DFT (r2SCAN) predicts that Ca₂SiO₄ (dicalcium silicate) (space group Pc) has an ion-clamped dielectric constant (r²SCAN) of 2.92.